{"formula": "Ba3SnN", "sg": "P63/mmc", "case": "(11-20) surface, 15.1 Å film", "xc": "GGA-PBEsol", "density of states within about 0.2 eV of the Fermi level [states/eV per atom]": 0.861}